Simulation summary

Crystal & Symmetry & Functional & States at the Fermi level per eV per atom of its element (Ca 3d) & States at the Fermi level per eV per atom of its element (V 3d) & States at the Fermi level per eV per atom of its element (O 2p) \\
\hline
Cs$_3$CaV$_2$O$_8$ & C2/m & DFT (r2SCAN) & 0.019 & 0.010 & 0.74 \\